{"formula": "Li₆CaCl₈", "sg": "Fm3̄m", "xc": "PBE", "remark": "doubtful: it includes the strain energy of another functional's geometry", "formation energy [eV atom⁻¹]": -1.9}
{"formula": "zinc-blende indium(III) antimonide", "sg": "F4̄3m", "xc": "PBE", "bulk modulus [GPa]": 37, "measured": "bulk modulus = 48.31 GPa"}
{"formula": "tetragonal caesium superoxide", "case": "external pressure of 1 GPa", "xc": "PBEsol", "N(E) within ~0.2 eV of EF [states/eV per atom]": 2.036, "Fermi velocity averaged over the Fermi surface [10⁵ m/s]": 1.050}
{"formula": "SiCl₃", "sg": "C2/m", "case": "+4.5% shear deformation between [010] and [100]", "xc": "r2SCAN+D3(BJ)", "remark": "without LO-TO splitting", "top zone-centre optical mode [cm-1]": 620}